{"formula": "3R-NbSe2", "case": "-0.5% biaxial strain in the (0001) plane", "xc": "DFT (LDA)", "density of states N(E) averaged over approximately E_F ± 0.2 eV [states/eV per atom]": 0.864, "mean carrier speed at the Fermi energy [10⁵ m/s]": 2.680, "E_strained − E_unstrained [meV/atom]": 0.686, "mean biaxial stress (tension positive) [GPa]": -0.987}
{"formula": "Sc6Al2O", "sg": "Fm-3m", "xc": "DFT (r2SCAN)", "density of states N(E) averaged over approximately E_F ± 0.2 eV [states/eV per atom]": 1.009}
{"formula": "GaAlAsN", "sg": "P3m1", "xc": "DFT (r2SCAN)", "density of states N(E) averaged over approximately E_F ± 0.2 eV [states/eV per atom]": 0.114}
{"formula": "Co3Cu2Ge", "sg": "Cmmm", "xc": "DFT (PBEsol)", "density of states N(E) averaged over approximately E_F ± 0.2 eV [states/eV per atom]": 1.142, "spin polarisation near the Fermi level [%]": -66.29, "Hill shear modulus [GPa]": 70.73, "Hill-averaged Young's modulus [GPa]": 189.5, "max. atomic spin moment m_s [Bohr magnetons]": 1.066, "Hill-averaged Poisson ratio": 0.340}
{"formula": "gamma-MoC", "sg": "P-6m2", "case": "+2% biaxial strain in the (10-10) plane", "xc": "DFT (PBEsol)", "density of states N(E) averaged over approximately E_F ± 0.2 eV [states/eV per atom]": 0.221, "mean carrier speed at the Fermi energy [10⁵ m/s]": 5.385, "E_strained − E_unstrained [meV/atom]": 19.70, "mean biaxial stress (tension positive) [GPa]": 15.13}
{"formula": "MoS2", "sg": "P63mc", "xc": "rVV10", "density of states N(E) averaged over approximately E_F ± 0.2 eV [states/eV per atom]": 0.440}
{"formula": "Ti2Mn3Fe", "sg": "R-3m", "case": "on the lattice of Sc2Mn3Fe", "xc": "DFT (PBEsol)", "density of states N(E) averaged over approximately E_F ± 0.2 eV [states/eV per atom]": 1.049, "spin polarisation near the Fermi level [%]": -2.85, "max. atomic spin moment m_s [Bohr magnetons]": 1.702}
{"formula": "RuPt4", "sg": "R-3m", "xc": "DFT (PBEsol)", "density of states N(E) averaged over approximately E_F ± 0.2 eV [states/eV per atom]": 1.377, "Hill shear modulus [GPa]": 98.05, "Hill-averaged Young's modulus [GPa]": 265.1, "c11 [GPa]": 457.4, "c12 [GPa]": 235.6, "c13 [GPa]": 209.2}
{"formula": "Pt3Se4Te2", "sg": "P3m1", "case": "at 2 GPa", "xc": "DFT (LDA)", "density of states N(E) averaged over approximately E_F ± 0.2 eV [states/eV per atom]": 0.347}
{"formula": "IrPdCuGa", "sg": "F-43m", "case": "+2% biaxial strain in the (001) plane, other dimensions held", "xc": "hybrid DFT (HSE06)", "density of states N(E) averaged over approximately E_F ± 0.2 eV [states/eV per atom]": 0.257, "mean carrier speed at the Fermi energy [10⁵ m/s]": 7.530, "E_strained − E_unstrained [meV/atom]": 14.07, "mean biaxial stress (tension positive) [GPa]": 7.962}
{"formula": "W2TiSiC4", "sg": "P3m1", "xc": "HISS", "density of states N(E) averaged over approximately E_F ± 0.2 eV [states/eV per atom]": 0.341, "Hill shear modulus [GPa]": 71.99, "Hill-averaged Young's modulus [GPa]": 196.2, "c11 [GPa]": 352.2, "c12 [GPa]": 188.3, "c13 [GPa]": 170.5}
{"formula": "Sc4P3S", "sg": "Cmmm", "xc": "AM05+SOC", "density of states N(E) averaged over approximately E_F ± 0.2 eV [states/eV per atom]": 0.224}
{"formula": "TiRuNiAl", "sg": "P4mm", "xc": "DFT (PBEsol)", "density of states N(E) averaged over approximately E_F ± 0.2 eV [states/eV per atom]": 0.374, "mean carrier speed at the Fermi energy [10⁵ m/s]": 3.671, "Hill shear modulus [GPa]": 96.90, "Hill-averaged Young's modulus [GPa]": 250.1, "c11 [GPa]": 319.8, "c12 [GPa]": 153.8}
{"formula": "RhAu", "sg": "I41/amd", "case": "on the lattice of RhPt", "xc": "hybrid DFT (HSE06)", "density of states N(E) averaged over approximately E_F ± 0.2 eV [states/eV per atom]": 0.457, "spin polarisation near the Fermi level [%]": -49.05, "max. atomic spin moment m_s [Bohr magnetons]": 1.121}
{"formula": "ZrCu2Sn2", "sg": "I4/mmm", "xc": "DFT (r2SCAN)", "density of states N(E) averaged over approximately E_F ± 0.2 eV [states/eV per atom]": 0.382}
{"formula": "SrPd2Ge2", "sg": "I4/mmm", "xc": "r²SCAN+SOC", "density of states N(E) averaged over approximately E_F ± 0.2 eV [states/eV per atom]": 0.522}
{"formula": "T′-phase La2CuO4", "xc": "DFT (PBEsol)", "density of states N(E) averaged over approximately E_F ± 0.2 eV [states/eV per atom]": 0.132}
{"formula": "Ti2AuC", "sg": "R3m", "xc": "r²SCAN+SOC", "density of states N(E) averaged over approximately E_F ± 0.2 eV [states/eV per atom]": 0.980, "mean carrier speed at the Fermi energy [10⁵ m/s]": 1.740}
{"formula": "ordered Hf0.5Ti0.25Zr0.25N", "sg": "P2/m", "case": "on the lattice of Hf2TiNbN4", "xc": "DFT (r2SCAN)", "density of states N(E) averaged over approximately E_F ± 0.2 eV [states/eV per atom]": 0.342}
{"formula": "HfBC", "sg": "P63/mmc", "xc": "hybrid DFT (HSE06)", "density of states N(E) averaged over approximately E_F ± 0.2 eV [states/eV per atom]": 0.314}
{"formula": "ordered Sn0.5Ge0.25Si0.25", "sg": "Pmm2", "xc": "r²SCAN+D3(BJ)", "density of states N(E) averaged over approximately E_F ± 0.2 eV [states/eV per atom]": 0.033}
{"formula": "YRh2NiB", "sg": "P4/mmm", "xc": "r²SCAN+SOC", "density of states N(E) averaged over approximately E_F ± 0.2 eV [states/eV per atom]": 0.062}
{"formula": "BaNa2Mg", "sg": "Fm-3m", "xc": "vdW-DF3-opt2", "density of states N(E) averaged over approximately E_F ± 0.2 eV [states/eV per atom]": 0.960, "mean carrier speed at the Fermi energy [10⁵ m/s]": 3.508}
{"formula": "HfAl5", "sg": "Cmmm", "case": "+2% uniaxial strain along [001]", "xc": "DFT (PBEsol)", "density of states N(E) averaged over approximately E_F ± 0.2 eV [states/eV per atom]": 0.544, "E_strained − E_unstrained [meV/atom]": 1.678, "uniaxial stress σ (positive in tension) [GPa]": 1.752}